Computed values

Within r²SCAN, a ruthenium-on-iron substitution (Ru_Fe) (6-fold site) in Fe3La2 (space group P-3m1, trigonal) (1 in 18) is found to have a density of states N(E) averaged over approximately E_F ± 0.4 eV of 0.973 states/eV per atom, a spin polarisation near the Fermi level of -22.61 %, a net magnetic moment of the simulation cell (spin only) of 36.5 μB and a largest atomic spin magnetic moment of 2.688 μB. Within r²SCAN, tetragonal perovskite NbSrO3 (space group I4/mcm, tetragonal) is found to have a density of states N(E) averaged over approximately E_F ± 0.4 eV of 0.254 states/eV per atom. A neutral zinc-on-gallium antisite defect (Zn_Ga) in Ga2ZnY (space group P4/mmm, tetragonal) (32-atom cell) was studied in r²SCAN, where its density of states N(E) averaged over approximately E_F ± 0.4 eV equals 0.337 states/eV per atom. Hf substituting for Y in Mg3Y3Pt2Al (space group P31m) (1 in 9) was studied in TPSS, where its density of states N(E) averaged over approximately E_F ± 0.4 eV equals 0.661 states/eV per atom. Within r²SCAN, CuAuSrGe2 (space group I-4m2, tetragonal) is found to have a density of states N(E) averaged over approximately E_F ± 0.4 eV of 0.315 states/eV per atom. Within r²SCAN, an oxygen-on-nitrogen substitution (O_N) in Hf3GeCN (space group P-3m1, trigonal) (25% O) is found to have a density of states N(E) averaged over approximately E_F ± 0.4 eV of 0.311 states/eV per atom. Within r²SCAN, a neutral hafnium-on-zirconium antisite defect (Hf_Zr) (site 2 of 3) in NbZr3HfN5 (space group I4mm, tetragonal) (50-atom cell) (remark: doubtful) is found to have a density of states N(E) averaged over approximately E_F ± 0.4 eV of 0.341 states/eV per atom. A zinc-on-copper substitution (Zn_Cu) (next to 6 Ag and 6 Cu) in Cu4Ag3Co (space group R3m, rhombohedral) (6.25% Zn) was studied in r²SCAN, where its density of states N(E) averaged over approximately E_F ± 0.4 eV equals 0.372 states/eV per atom, its spin polarisation near the Fermi level equals -32.65 %, its net magnetic moment of the simulation cell (spin only) equals 7.98 μB and its largest atomic spin magnetic moment equals 2.059 μB. GaInCo4Fe2 (space group P4/mmm, tetragonal) was studied in GGA-PBEsol, where its density of states N(E) averaged over approximately E_F ± 0.4 eV equals 0.576 states/eV per atom, its spin polarisation near the Fermi level equals -21.85 %, its largest atomic spin magnetic moment equals 2.837 μB and its alloy formation enthalpy from the Fm-3m parent compounds FeCo2Ga and FeCo2In equals 8.242 meV/atom. Within HSE, MnNi6Zn (space group P-6m2) is found to have a density of states N(E) averaged over approximately E_F ± 0.4 eV of 0.330 states/eV per atom, a spin polarisation near the Fermi level of -35.73 % and a largest atomic spin magnetic moment of 3.881 μB. A cobalt-on-platinum substitution (Co_Pt) in PtNb2Si2 (space group P4/mbm, tetragonal) (1 in 6) was studied in GGA-PBEsol, where its density of states N(E) averaged over approximately E_F ± 0.4 eV equals 0.552 states/eV per atom. Within HSE, L21 GaCo2Hf is found to have a density of states N(E) averaged over approximately E_F ± 0.4 eV of 0.620 states/eV per atom, a spin polarisation near the Fermi level of -30.63 % and a largest atomic spin magnetic moment of 1.326 μB.